DFT results

compound, symmetry, system, functional, remark, result, experiment
zinc-blende MgTe, -, As_Te defect, "r2SCAN+rVV10, against HSE06's band edges", -, "donor level below the CBM 3.03 eV; acceptor energy level EA measured from the top of the valence band 0.84 eV; deepest defect transition level, from the nearer of the VBM and CBM 0.84 eV", -
CaCdSn2As4, I-4, -, r2SCAN+rVV10, -, ΔEf -0.3 eV per atom, -
Ba2Cu2HfS5, C2/m, -, DFT (r2SCAN), -, volumetric mass density 5.53 g/cm³; signed distance to the hull of all other phases (positive above) -26 meV atom⁻¹; cohesion energy 4.96 eV per atom, -
Ta3Ge2, P4/mbm, -, DFT-PBEsol, -, magnetization M 0.0 μ_B/atom, -
KAs, P212121, -, r2SCAN+rVV10, -, elongation of the equilibrium morphology 1.71; flatness of the crystal's equilibrium form 1.02; surface area fraction of the dominant form on the equilibrium crystal shape 50 %; mean specific surface energy of the Wulff polyhedron 0.36 J m-2; ΔEf (5 nm particle) -0.499 eV per atom, -
TlBiS2, R-3m, -, a search for surface states (r2SCAN), "a narrow gap among heavy atoms, without spin-orbit coupling", computed extension of empty surface states into the gap from the conduction band edge 0.00 eV; computed extent of occupied surface states into the band gap 0.00 eV; computed portion of the bandgap spanned by surface states 0.00 eV, -
Ir2MnSi, I4/mmm, -, DFT (r2SCAN), -, atomic volume 13 Å^3/atom, -
Y2IrGe, P21/m, -, DFT (r2SCAN), -, volumetric mass density 8.20 g/cm³; signed distance to the hull of all other phases (positive above) 22 meV atom⁻¹; cohesion energy 5.75 eV per atom; density of states at the Fermi energy 0.70 per eV per atom, -
AgC3O3N2H3S, P21/c, -, DD-RSH-CAM with spin-orbit coupling, -, computed minimum direct energy gap less the fundamental gap with the dielectric-dependent range-separated hybrid DD-RSH-CAM 0.14 eV, -
HgGa4As4S, Cm, -, DFT (r2SCAN), -, magnetization M 0.0 μ_B/atom, -
Ca2TiO4, Pbam, -, DFT (r2SCAN), -, magnetization M 0.0 μ_B/atom, -
La3Ru2Sn3, Cmcm, (010) surface, DFT (r2SCAN), -, E_vac − EF 2.7 eV, -
La2MgNbO6, P21/c, -, DFT (r2SCAN), -, modulus of rigidity (G) 70 GPa; elastic modulus 183 GPa, -
Ne63Cl, Fm-3m, -, rev-vdW-DF2, the magnetic order is undecided, maximum local moment m_max 0.91 Bohr magnetons; magnetisation μ0M 0.01 T; absolute value of the spin polarization at EF 100 %, -
Tl3LaO6, P21/m, (10-3) surface, DFT (r2SCAN), -, E_vac − EF 5.9 eV, -
Sc3S4, I4/mmm, -, r2SCAN+rVV10, -, elongation of the equilibrium morphology 1.27; flatness of the crystal's equilibrium form 1; surface area fraction of the dominant form on the equilibrium crystal shape 70 %; mean specific surface energy of the Wulff polyhedron 0.75 J m-2; ΔEf (5 nm particle) -2.063 eV per atom; Wulff crystal sphericity 0.82, -
Ag2SiTe2Se, Cmc21, -, hybrid DFT (HSE06), -, computed direct band gap 1.41 eV; computed band gap including spin-orbit coupling 1.00 eV, -
BaAu2Bi4 (100), P42/mnm, slab: large, DFT (r2SCAN), -, DFT-r2SCAN OH adsorption energy -0.57 eV; DFT-r2SCAN OOH adsorption energy 2.68 eV; E_ads(OH) − E_ads(OOH) (r2SCAN) -3.248 eV, -
orthorhombic Ba2LaCu3O7, -, -, r2SCAN+rVV10, -, volumetric mass density 6.72 g/cm³; signed distance to the hull of all other phases (positive above) -1 meV atom⁻¹; cohesion energy 5.24 eV per atom; density of states at the Fermi energy 0.22 per eV per atom, -
La3Cu4Ge4, Immm, no spin, DFT (r2SCAN), -, ΔEf -0.6 eV per atom, -
Mn24ClF47, P1, -, r2SCAN+U, -, atomic volume 13 Å^3/atom, -
Ir5ZnGa4 (111), P4/mmm, -, DFT (r2SCAN), -, E_vac − EF 5.0 eV, -
SrHfO3, Cmcm, -, hybrid DFT (HSE06), -, computed band-gap energy 5.6 eV, "SrHfO3 (cubic perovskite, Pm-3m): band gap = 6.1 eV"
MgGa2SiAs4 (102), I-42m, -, RPBE, -, DFT (RPBE) adsorption energy for H* 0.03 eV, -